DFT results

TlGaF4 in I-4m2 by PBEsol (remark: without LO-TO splitting) -> highest Γ-point phonon frequency 576 cm^-1
ScInZn3O6 in No. 160 by MACE-MPA-0 (machine-learned potential) -> frequency of the lowest Γ-point optical mode (negative values denote imaginary frequencies) 53.60 cm^-1